Calculated properties

## β-Si3N4(0001) with a mixed termination of Si-H at 6.0 nm⁻² and NH at 6.0 nm⁻², Mo(CO)6 adsorbed, 1.50 nm² supercell
optB88-vdW//r²SCAN+rVV10 results
remark: not checked against measurements
molecular adsorption energy (negative if bound): -0.57 eV

## gas-phase DEA channel Sn(SH)4 + e⁻ → Sn(SH)3 + SH⁻
PBE0-D3(BJ)//ωB97X-D3(BJ) results
remark: not checked against measurements
thermochemical threshold energy at 0 K: 0.63 eV

## bare (110)-oriented molybdenum surface, surface Mo atom (bonded to 10 Mo, and to C and O of the adsorbate; 0.1 Å above the adsorbate-free surface's top heavy atom; one of 2 alike) beside intact adsorbed CO, θ = 0.89 nm⁻²
PBEsol ΔSCF on r²SCAN+rVV10 geometries results
core-level Mo 3d5/2 binding energy (from the Fermi level, calibrated to one measured line): 227.80 eV
core-level Mo 3d5/2 binding-energy shift (relative to the substrate's own line): -0.09 eV

## gaseous Zr(iPr)Cl3, name: trichloro(isopropyl)zirconium
binary-encounter-Bethe (BEB) theory on Hartree-Fock orbitals with an ωB97M-V threshold results
remark: not checked against measurements; Hartree-Fock's electronic state may differ from DFT's
total electron-impact ionization cross section at 70 eV: 20.5 Å²
total electron-impact ionization cross section at 100 eV: 19.9 Å²
total electron-impact ionization cross section at 200 eV: 15.7 Å²
total electron-impact ionization cross section at 500 eV: 9.12 Å²
total electron-impact ionization cross section at 1000 eV: 5.50 Å²

## anatase TiO2:Ba (1 Ba replacing Ti, 1 O vacancy, 12-formula-unit cell), most stable configuration found, fully relaxed cell, P1 symmetry
r²SCAN+rVV10 results
remark: not checked against measurements; the anatase cell is partly reconstructed
shortest lattice constant: 3.506 Å
middle lattice constant: 3.725 Å
longest lattice constant: 10.828 Å
volume per formula unit: 35.32 Å³
largest displacement from an ideal site: 1.14 Å

## Mg_Si in NbSi2(10-12) (Si-terminated, top-plane site)
rev-vdW-DF2 results
remark: this method missed its lab check on pure metals
substitution energy (Mg taken from solid Mg, Si returned to solid Si): 0.92 eV
segregation energy (from the like site 4.1 Å deep, negative if this site is favored): -0.66 eV

## corundum (Al2O3), H interstitial neighboring Mg replacing Al, ground-state configuration in each charge state
DD-r²SCAN results
remark: the supercell may bias an open shell's anisotropy; not checked against measurements
lowest principal value of the elastic dipole (positive if it expands the crystal) (charge +2, Fermi level at the valence band top): 10.5 eV
middle principal value of the elastic dipole (positive if it expands the crystal) (charge +2, Fermi level at the valence band top): 12.4 eV
highest principal value of the elastic dipole (positive if it expands the crystal) (charge +2, Fermi level at the valence band top): 27.4 eV

## B-doped SiGe (F-43m, 3.7×10²⁰ cm⁻³, 1.56% of Ge sites substituted), neutral dopants arranged periodically in an ordered alloy, fixed undoped r2SCAN cell, without spin-orbit interaction
r²SCAN results
remark: not checked against measurements
dopant scattering potential for holes (rms matrix element times cell volume, between states 0.49 Å⁻¹ apart and 0.26 eV from the band edge): 13 eV Å³

## amorphous indium gallium zinc oxide with an atomic ratio of In:Ga:Zn = 2:2:1, Zn atom (bonded to 4 O and 1 H; to 4 O without the defect; 1.81 Å from the defect) at interstitial H (charge -1; as H on metal; nearest metals Ga at 1.7 Å, Zn at 1.8 Å, Zn at 2.7 Å, Ga at 3.0 Å and Ga at 3.1 Å)
r²SCAN results
remark: such values missed their lab check; a learned potential made the glass; usually not the lowest form at this charge
quadrupole coupling C_Q of ⁶⁷Zn: 10.7 MHz
field-gradient asymmetry η: 0.33

## cubic LiPtAl2 [Fm-3m], cell and coordinates from the r²SCAN meta-GGA
PBEsol + Boltzmann transport with a constant mean free path results
remark: not checked against measurements
transverse orbital magnetoresistance Δρ/ρ (averaged over three axes, with field times mean free path at 100 T nm): 0.56 %
transverse orbital magnetoresistance Δρ/ρ (averaged over three axes, with field times mean free path at 1000 T nm): 19 %
longitudinal orbital magnetoresistance Δρ/ρ (averaged over three axes, with field times mean free path at 100 T nm): 0.46 %
longitudinal orbital magnetoresistance Δρ/ρ (averaged over three axes, with field times mean free path at 1000 T nm): 16 %

## thermal ALD of Ru on Ru(0001) from Ru(C6H6)(chd), then O2, then CH3OH, doses: 10 Pa for 2 s then 100 Pa for 10 s then 100 Pa for 10 s, with 5 s purges, chd: 1,3-cyclohexadiene
a mean-field microkinetic model on RPBE//rev-vdW-DF2 (worse than guessing on published processes) results
remark: this model missed its lab check; the model has no sink for the precursor's carbon, so any that stays limits growth; no growth of Ru, with solid RuO2 favoured; that may be false, as this functional puts deposition too far uphill
net Ru growth per cycle (100 °C): 0.00 atoms/nm²
net Ru growth per cycle (200 °C): 0.00 atoms/nm²
net Ru growth per cycle (300 °C): -0.024 atoms/nm²

## gas-phase reaction P(NEt2)3 → P(NHEt)(NEt2)2 + C2H4
PBE0-D3(BJ) results
remark: not checked against measurements
reaction enthalpy at 298 K: 86.2 kJ/mol
reaction entropy at 298 K and 1 bar: 180 J/(mol K)

## monoclinic (P21/c) Hf0.5Zr0.5O2 with C on 6.25% of the cation sites, stress-free, one quasi-random Hf15Zr15C2O64 cell
r²SCAN+rVV10 results
remark: not checked against measurements
shortest edge of the pseudocubic cell: 5.146 Å
middle edge of the pseudocubic cell: 5.157 Å
longest edge of the pseudocubic cell: 5.311 Å

## neutral Si–N bond hydrolysis in Si(CH3)(OH)2–NHSiH3 (SiCN cluster model) in water, alt. to lowest path found, associative mechanism, pure H₂O, 3 additional explicit H₂O
DLPNO-CCSD(T)/CBS//B3LYP-D4 plus ωB97M-V/SMD solvation results
remark: this method missed its lab check; ωB97M-V's Si-N barriers are far below those from measured etch rates
Gibbs energy barrier at 25 °C (largest rise from the reactants or any minimum reached first): 114.6 kJ/mol

## diamond cubic Si [Fd-3m], interstitial Mn, in its lowest form at each charge
HSE06 results
remark: a charge isn't stable at this strain
transition level above the valence band top at +2% biaxial strain in the (001) plane in the most favourable orientation (+1/0): 0.835 eV

## IrSi [Pnma], (102) surface, outer planes as cut: Ir/Si/Si/Ir at depths of 0.0/0.1/0.4/0.5 Å, axes: 5.6 × 3.3 × 6.3 Å
optB88-vdW//rev-vdW-DF2 results
remark: not checked against measurements
surface energy: 2.40 J/m2

## the gas-phase ion-pair formation e⁻ + Ga(allyl)Me → GaMe⁺ + allyl⁻ + e⁻
r²SCAN-D4//ωB97X-D3(BJ) results
remark: not checked against measurements
thermochemical threshold energy at 0 K: 8.19 eV

## amorphous In-Ga-Zn oxide (In:Ga:Zn = 4:2:3), O atom (bonded to 1 In, 1 Ga and 1 Zn; 3.28 Å from the defect) at an O vacancy holding one H (charge -1; as H on metal; the missing O was bonded to 2 In and 1 Zn; nearest metals In at 1.7 Å, In at 2.1 Å, Zn at 2.1 Å, In at 3.4 Å and In at 3.5 Å)
r²SCAN results
remark: such values missed their lab check; a learned potential made the glass; metals trap two of the electrons, and in HSE06 such forms are almost never as stable as charge +1
quadrupole coupling C_Q of ¹⁷O: 4.19 MHz
field-gradient asymmetry η: 0.81

## reaction TaF* → Ta* + F* on N-terminated ε-TaN(10-11)
RPBE//rev-vdW-DF2 results
remark: this method puts whole depositions too far uphill
reaction energy (each species adsorbed separately): 0.75 eV

## gaseous Ru(CO)(CNMe), name: carbonyl(methyl isocyanide)ruthenium
ωB97X-D3(BJ) results
remark: a ground state's spin is unsure
Hirshfeld charge on the Ru atom: 0.20 e
Hirshfeld charge on the carbonyl ligand: -0.18 e
Hirshfeld charge on the methyl isocyanide ligand: -0.02 e

## hexagonal LaPdTl [P-62m], cell and coordinates from the r²SCAN meta-GGA
PBEsol results
mean Fermi velocity: 3.67 ×10⁵ m/s

## gas-phase reaction SiF(OH)3 → SiF(OH)2 + OH
r²SCAN-D4//PBE0-D3(BJ) results
remark: not checked against measurements
bond dissociation enthalpy at 298 K: 549.3 kJ/mol

## hydroxylated α-cristobalite SiO2(101) (single silanols, 4.9 OH/nm²), O atom (in C4H15HfN2O3Si; bonded to H and Hf; one of 2 alike) of the adsorbed product of the step Hf-O-H* + SiH(NMe2)3 → Hf-O-SiH(NMe2)2* + HNMe2 (earlier: HfCl4 binds at O-H and loses Cl as HCl, then H2O replaces the grafted group's Cl with OH, releasing HCl (three times)), θ = 0.61 nm⁻²
r²SCAN ΔSCF on r²SCAN+rVV10 geometries results
remark: not checked against measurements; the product may have lower forms
core-level O 1s binding-energy shift (relative to O bonded to 2 H in gaseous H2O): -2.31 eV
initial-state part of the O 1s shift (relative to O bonded to 2 H in gaseous H2O): 0.20 eV
final-state (screening) part of the O 1s shift (relative to O bonded to 2 H in gaseous H2O): -2.51 eV

## gas-phase dissociative electron attachment e⁻ + Se(NH2)(NEtMe) → Se(NH2) + NEtMe⁻
B2GP-PLYP-D3(BJ)//ωB97X-D3(BJ) results
remark: not checked against measurements
thermochemical threshold energy at 0 K: 1.35 eV